N12 gives Nb8AsP7 (Cmm2) (at 3 GPa) a density of states within about 0.4 eV of the Fermi level of 0.228 states/eV per atom.
DFT-r2SCAN gives BaCa3Sn2Bi2 (Fmmm) a density of states within about 0.4 eV of the Fermi level of 0.434 states/eV per atom and a highest zone-centre vibration of the computed cell of 166.8 cm⁻¹.
DFT-r2SCAN predicts that PtSi2 (Pnnm) has a density of states within about 0.4 eV of the Fermi level of 0.309 states/eV per atom and a highest zone-centre vibration of the computed cell of 450.9 cm⁻¹.
DFT-HSE06 gives Co5PtCu6 (P-62m) a density of states within about 0.4 eV of the Fermi level of 0.294 states/eV per atom, a spin polarisation near the Fermi level of -17.94 % and a largest spin moment on one atom of 2.275 μB.